Calculated properties

| compound | system | functional | remark | enthalpy at 298 K relative to the separated reactants [kJ/mol] |
|---|---|---|---|---|
| the reactant complex of the gas-phase reaction MoO2Br2 + SiF(OH)(OSiH3)2 → MoO2(OSiF(OSiH3)2)Br + HBr | singlet; second reactant: a molecular model of a silanol beside a fluoride; surface modeled: silica | ωB97M-V//ωB97X-D3(BJ) | not checked against measurements | -42.9 |
| reactant complex (RC) for MoOCl4 + Si(NH2)(OSiH3)3 → Mo(NHSi(OSiH3)3)(OH)Cl4 (gas phase) | singlet; second reactant: a molecular model of an amino group on oxide; surface modeled: silicon oxynitride | PW6B95-D3(BJ)//ωB97X-D3(BJ) | not checked against measurements | -66.8 |
| reactant complex of the gas-phase oxidative addition Ru(C2H5)Cp(CO) + HCl → RuH(C2H5)CpCl(CO) | singlet state | PW6B95-D3(BJ)//ωB97X-D3(BJ) | not checked against measurements | -26.3 |
| reactant complex of the gas-phase reaction Al(CH3CH(CH3)O)(CH3)2 + cyclo[NHSiH2NHSiH2] → Al(NHSiH2NHSiH2CH3)(CH3CH(CH3)O)(CH3) | singlet; second reactant: a molecular model of a silazane ring of two Si; surface modeled: silicon nitride | ωB97M-V//ωB97X-D3(BJ) | not checked against measurements; a structure keeps a stray imaginary mode | -93.3 |